PBEsol predicts that rock-salt PbS (Fm3̄m) (at 4 GPa) has a longitudinal wave speed c_L in a polycrystal of 3.898 km s⁻¹, a transverse elastic wave velocity in the polycrystal of 2.095 km s⁻¹ and a Debye temperature from elastic constants of 240.7 K. As measured, PbS (Fm-3m) at ambient pressure has a transverse speed of sound of 1900 m/s (300 K, ultrasonic pulse-echo). As measured, PbS (NaCl type, Fm-3m) at ambient pressure has a longitudinal speed of sound of 3460 m/s. As measured, PbS (cubic, Fm-3m) at ambient pressure has a Debye temperature of 227 K (single crystal).
PBEsol predicts that Ca3 S4 Zn1 (Pm3̄m) has a longitudinal wave speed c_L in a polycrystal of 6.183 km s⁻¹, a transverse elastic wave velocity in the polycrystal of 3.588 km s⁻¹ and a Debye temperature from elastic constants of 429.6 K.